{"compound": "near-interface Si vacancy bearing 4 H atoms in the Si3N4/Si(001) stack", "system": "in the silicon, 3.8 Å away from interface 1", "method": "r2SCAN meta-GGA", "remark": "one site in one model; the defect moves or rebonds away from this site; includes a wider rearrangement of the stack; not checked against measurements", "binding energy (positive if bound) relative to 4 separate atoms of interstitial H 8.5 Å into the Si (Fermi level at the CBM of Si) [eV]": 8.13}